Calculations on tetragonal YScSb2O8 (I-4m2) with r2SCAN meta-GGA yield a hole effective mass (harmonic mean over directions) of 1.733 m0 and a frequency of the highest optical mode at Γ in the computed cell of 850.8 cm^-1.
With DFT (PBEsol), we obtain for rhombohedral LiYTe2 (R-3m) a hole effective mass (harmonic mean over directions) of 0.456 m0, a VRH shear modulus G of 21.99 GPa, an aggregate Young's modulus Y (VRH) of 54.86 GPa, an elastic tensor component C11 of 73.76 GPa and an elastic tensor component C12 of 20.65 GPa.
Calculations on tetragonal CsMg4P2As (P4/mmm) with r2SCAN meta-GGA yield a hole effective mass (harmonic mean over directions) of 1.206 m0.
With AM05, we obtain for SnHgS2 (P-3m1) (remark: doubtful: the gap is so narrow that the bands may be inverted) a hole effective mass (harmonic mean over directions) of 0.590 m0.
Calculations on monoclinic MgSb2F8 (C2/m) with DFT-LDA (remark: doubtful: it relaxed to a cell whose proportions differ from the given one's by over 8%) yield a hole effective mass (harmonic mean over directions) of 1.802 m0.
Calculations on rhombohedral Cd5SSe4 (R3m) with DFT-LDA yield a hole effective mass (harmonic mean over directions) of 0.167 m0, a VRH shear modulus G of 15.98 GPa, an aggregate Young's modulus Y (VRH) of 44.17 GPa, an elastic tensor component C11 of 88.82 GPa and an elastic tensor component C12 of 51.30 GPa.
With DFT-LDA, we obtain for monoclinic Zn3AsCl3 (Pm) a hole effective mass (harmonic mean over directions) of 0.278 m0.
With SG4, we obtain for orthorhombic CsInBr3 (Imm2) (remark: doubtful) a hole effective mass (harmonic mean over directions) of 1.731 m0.